* β-Si$_{3}$N$_{4}$, sulfur hopping between interstitial positions, q=0: CCSD(T) embedded in RPA+ (remark: this method missed its lab check) migration barrier along [0 0 1] 0.76 eV